Computed values

r²SCAN gives Zr6Ni18CuAl14 (Pm-3) a volume of 13 Å³/atom.
r²SCAN predicts that barium manganese trioxide (P-6m2, hexagonal) has a bulk modulus of 121 GPa.
PBEsol predicts that Nb4Fe2Ge (niobium iron germanide) (P6/mmm, hexagonal) has a density of 8.94 g/cm³ and a states at Fermi level of 0.93 per eV per atom.
r²SCAN+rVV10 predicts that intermetallic WBi (P-3m1, trigonal) has a density of 12.68 g/cm³, an energy above competing phases of 51 meV/atom, a cohesive energy of 5.42 eV/atom and a states at Fermi level of 0.27 per eV per atom.
r²SCAN gives CaLa2IrO6 (P21/m) (remark: the magnetic order is undecided) a largest atomic moment of 0.46 μB, a magnetisation of 0.00 T, a size of the spin polarisation at Fermi level of 0.00 % and a lead of parallel spins over the best other order of -2 meV per magnetic atom.
r²SCAN+U predicts that Ni2HfO4 (Cmmm) has a density of 7.56 g/cm³ and an energy above competing phases of 243 meV/atom.
r²SCAN predicts that Fe2GaGe2La2Si (P1, triclinic) has a formation energy of -0.6 eV/atom.
r²SCAN predicts that AlO5SbSr2 (P-1, triclinic) has a formation energy of -2.8 eV/atom.